DFT results

breakdown of CCCCC already adsorbed on iridium (211) into CCC* and C2*
functional: r2SCAN+rVV10//rev-vdW-DF2
remark: not checked against measurements
reaction energy at infinite separation of the adsorbed species: -0.92 eV

InGaZnO₄ (amorphous, quench rate = 3 K/ps), Ga atom (neighbours O at 1.78, 1.81, 1.86 and 2.00 Å; nearest metal Ga at 2.76 Å; 3.74 Å from the defect) at an O vacancy (charge +2; the missing O was bonded to 2 In, 1 Ga and 1 Zn; nearest metals Zn at 2.0 Å, In at 2.4 Å, Ga at 2.6 Å, In at 2.8 Å and Zn at 3.2 Å)
functional: r2SCAN ΔSCF
remark: not checked against measurements; a learned potential made the glass; without the cell's charged background, about 0.2 eV higher per unit of positive charge
Ga 2p BE shift vs. mean Ga BE of the defect-free film: 0.36 eV

gas-phase oxidative addition CoCp(CO) + CH3CH2I → Co(C2H5)CpI(CO)
functional: PBE0-D3(BJ)//ωB97X-D3(BJ)
remark: the same calculation in ωB97M-V missed its lab check on transition metals' reaction enthalpies
ΔH_rxn at 298 K: -68.5 kJ/mol

rearranged form of amorphous SiO2 with OH, recoil ejection of OH from the surface, single trajectory, recoil energy 7.304 eV, whole OH group kicked along the outward surface normal, 1 O–Si bond to the surface, group's O atom 0.31 Å below the topmost atom, 1.45 nm² cell, 0 K
functional: r2SCAN molecular dynamics
remark: a learned potential made the glass
peak restoring force on the OH group: 4.80 eV/Å
Δz of OH at F_max: 0.53 Å
θ of ejected OH (from the normal, on clearing the surface): 32 °
lateral kinetic energy of OH as it clears the surface: 0.19 eV
kinetic energy of OH in its center-of-mass frame as it clears the surface: 0.00 eV
slab kinetic energy as OH clears the surface: 0.38 eV

AlMe2Cl adsorbed on fluorinated monoclinic HfO2(-111), with 18.3 F per nm², coverage 0.76 per nm², intact
functional: r2SCAN+rVV10
remark: the surface is metastable, as it has a lower form; a bond of the surface opens
total Bader charge summed over the adsorbate atoms, net of nuclear charge: 0.18 e
vacuum-level change caused by the adsorbate: 0.02 eV

the reaction Ru(cymene)* + O* → Ru* + cyclo[C(CH(CH3)2)CH(O)CHC(CH3)CHCH]* on Ru(0001), cymene: p-cymene
functional: rev-vdW-DF2
remark: this method missed its lab check; the saddle is only one stage's, and another may be higher; DFT didn't follow the whole path
barrier height from the separately adsorbed reactants: 2.10 eV

sphalerite zinc telluride, H substitutional on Te (HTe)
functional: DD-RSH-CAM
remark: spin-orbit coupling matters here, and is left out; this method missed its lab check
transition level ε(+/−) measured from the VBM: 1.63 eV
transition level ε(+/−) measured down from the CBM: 1.17 eV
transition level ε(−/2−) measured from the VBM: 2.33 eV
transition level ε(−/2−) measured down from the CBM: 0.47 eV

diamond cubic elemental silicon, B–Au complex (BSi–AuSi), charge 0, spin 1, about C1 symmetry, nucleus: B with 3 Si at 2.05 to 2.06 Å and 1 Au at 2.27 Å, part of the defect and with the most spin
functional: HSE
remark: the ground state is unsure
¹¹B quadrupolar coupling constant CQ: 1.05 MHz
quadrupolar asymmetry parameter ηQ: 0.24
local spin population from Voronoi analysis: 0.337 electrons
s-orbital spin population in the atom's PAW sphere: 0.012 electrons
integrated p spin density inside the atomic PAW sphere: 0.158 electrons

clean W(110), reaction Hf(NMe2)4 → C8H23HfN4* + H* (by C-H scission; Hf(NMe2)4 = tetrakis(dimethylamido)hafnium) at a full inhibitor layer of N,N-dimethylaniline (bound by PhNMe2 → C8H10N* + ½ H2; 2.0 per nm²), surface cell area 1.48 nm²
functional: rev-vdW-DF2//r2SCAN+rVV10
remark: not checked against measurements
TS energy relative to separated reactants: 0.72 eV
reaction barrier from the adsorbed state: 1.48 eV
ΔE‡ shift of the TS level by the inhibitor (inhibited − uninhibited, best site on each): 3.76 eV
reaction energy from the separated reactants to the adsorbed products: -0.05 eV

V_Al on Al-terminated P21/m AuAl(001), cut: ideal, termination: lowest energy, cell angle β: 92°
functional: RPBE + transition-state theory with r2SCAN vibrations
remark: the same calculation in r2SCAN missed its lab check on pure metals' adatoms; its lowest form is 2 × Al vacancy plus Al on Au's site plus Au on Al's site plus Al adatom; a lower form of the defect may exist; may depend on the cell's size; this ideal face wouldn't be stable in equilibrium
log10 of the single-defect diffusivity in the [010] direction in cm² s⁻¹ at 300 °C: -7.1

amorphous Al2O3 with 7.2 OH per nm², reaction O-H* + MoOF4 → O-MoOF3* + HF at a full inhibitor layer of bis(dimethylamino)dimethylsilane (bound by SiMe2(NMe2)2 + H* → SiC4H12N* + C2H7N; 1.8 per nm²), 1.11 nm² cell
functional: optB88-vdW//r2SCAN+rVV10
remark: not checked against measurements; one patch of a glass that a learned potential made; the slab has a lower form
reaction energy from the separated reactants to the adsorbed products: -1.20 eV
E(separated products) − E(separated reactants): -1.06 eV

Si₀.₅Ge₀.₅(100)-(2×1) with one H per dimer atom, etch step (*Si)SiH3 + H(g) → *Si• + SiH4(g) (H• breaking the last Si-Si back bond; once the site has reacted with 2 H2), Si centre initially coordinated by H at 1.49, 1.49 and 1.49 Å and by Si at 2.35 Å, 1.22 nm² supercell
functional: r2SCAN+rVV10
remark: not checked against measurements; one random arrangement of the alloy
energy of reaction between the separated reactants and the separated products: -1.41 eV
reaction energy before product desorption, relative to the separated reactants: -1.65 eV
desorption energy of the product molecule: 0.24 eV

gaseous HfF3(OMe2), name: (dimethyl ether)trifluorohafnium
functional: ωB97M-V//ωB97X-D3(BJ)
remark: not checked against measurements
adiabatic electron affinity: 0.61 eV

gaseous Ti(OMe)4(py), py: pyridine
functional: PBE0-D3(BJ)
dipole moment: 3.69 D
HOMO energy level: -7.06 eV
computed HOMO–LUMO gap: 5.67 eV
ZPE: 676.7 kJ/mol
standard entropy S° at 298 K: 626 J/(mol K)
harmonic wavenumber of the strongest infrared band: 1149 cm^-1

monoclinic gallia, Li substitutional on Ga (LiGa), tetrahedrally coordinated Ga site, charge state -2, free-carrier scattering neglected, defect concentration 1 × 10²⁰ cm⁻³, directionally averaged
functional: HSE06 (partly with r2SCAN force constants) + T-matrix and Boltzmann transport
remark: the same calculation in r2SCAN missed its lab check on dopants that give free carriers; the defect's scattering is probably a little low; the change in the bonds probably reaches beyond the atoms calculated; probably a little high, from the phonon mesh
relative decrease in lattice thermal conductivity κL at room temperature: 11 %
additional thermal resistivity at room temperature: 7.8 m K/kW

one Ni atom on free-standing monolayer 1H-TaS2 with one S vacancy in the upper face
functional: RPBE on rev-vdW-DF2 geometries
remark: the same calculation in r2SCAN+rVV10 missed its lab check
E_ads at the most favorable site, referenced to the isolated atom, positive for binding: 3.60 eV
penetration transition-state energy vs. free atom: -1.39 eV
energy at the global minimum site vs. adatom on the pristine sheet: -0.15 eV
ΔETS for passing through the sheet (ref. adatom on pristine sheet): 2.06 eV

4H-carborundum (space group P6₃mc), Y substitutional on C (YC), Wyckoff 2a site, 4-fold coordinated by Si, mean neighbour distance 1.89 Å
functional: HSE
remark: a charge may not be stable; an unsure finite-size correction; the host's gap may be too narrow; not checked against measurements
transition level ε(5+/4+) measured from the VBM: 0.02 eV
transition level ε(5+/4+) measured down from the CBM: 3.12 eV

SiO₂/Si₃N₄, Si atom (bonded to 1 H at 1.47 Å and 3 N at 1.71 to 1.76 Å; 2.0 Å into the amorphous Si3N4 from the interface) in a stack
functional: r2SCAN ΔSCF on HSE06 geometries
remark: atoms' shifts narrowly missed their lab check; one small model of the interface; the frozen core made Si's shifts 12% too large in test molecules
Si 2p CLS vs. mean BE inside a-Si₃N₄: -0.14 eV

the gas-phase dissociative electron attachment e⁻ + HCOOMe → O2CH + CH3⁻, parent molecule: methyl formate
functional: r2SCAN-D4//ωB97X-D3(BJ)
remark: not checked against measurements
thermochemical threshold Eth(0 K): 3.48 eV

[Ta(H₂PO₂)(OH)₄(H₂O)] in aqueous solution, octahedral, singlet, ligand bound by 1 O; ligand, in any protonation state: hypophosphite
functional: ωB97M-V/SMD//B3LYP-D4 with no outer waters
Wiberg bond index (WBI) for Ta–O(ligand): 0.53
WBI_min(Ta–OH): 0.86
max. WBI(Ta–OH): 0.95
WBI(Ta–OH₂): 0.29

electron-induced breakup of a free MoHF₅ molecule into structurally rearranged MoHF₄⁺, a neutral fluorine atom and 2 outgoing electrons
functional: PBE0-D3(BJ)//ωB97X-D3(BJ)
remark: not checked against measurements; lacks the spin-orbit correction
thermochemical threshold Eth(0 K): 12.65 eV

amorphous oxide with a metal composition of In:Ga:Zn = 1:1:4, Zn atom (bonded to 4 O; 3.82 Å from the defect) at an O vacancy (charge 0; the missing O was bonded to 4 Zn; nearest metals Zn at 1.5 Å, Zn at 1.8 Å, Zn at 1.9 Å, Zn at 3.2 Å and Zn at 3.3 Å)
functional: r²SCAN
remark: such values missed their lab check; a learned potential made the glass
⁶⁷Zn quadrupole coupling C_Q (eQV_zz/h): 22.5 MHz
ηQ: 0.59

one Mo atom on a free-standing graphene membrane with an O-substituted one-ring nanopore (6 C atoms missing, 6 rim atoms replaced by O)
functional: RPBE on r2SCAN+rVV10 geometries
remark: the same calculation in r2SCAN+rVV10 missed its lab check
E_ads at the most favorable site, referenced to the isolated atom, positive for binding: 1.52 eV
penetration transition-state energy vs. free atom: 0.44 eV
energy at the global minimum site vs. adatom on the pristine sheet: -1.70 eV
ΔETS for passing through the sheet (ref. adatom on pristine sheet): 0.26 eV

amorphous In-Ga-Zn oxide (In:Ga:Zn = 2:1:2), Zn atom (bonded to 4 O; 2.31 Å from the defect) at interstitial H (charge -1; as a hydroxyl; nearest metals Zn at 2.3 Å, Zn at 2.4 Å, In at 2.5 Å, In at 2.7 Å and In at 3.3 Å)
functional: HSE06 on r2SCAN geometries
remark: such values missed their lab check; a learned potential made the glass; metals trap two of the electrons, and in HSE06 such forms are almost never as stable as charge +1; includes a lasting rearrangement of the glass; the sign means little, as η is near 1
⁶⁷Zn quadrupole coupling C_Q (eQV_zz/h): 21.7 MHz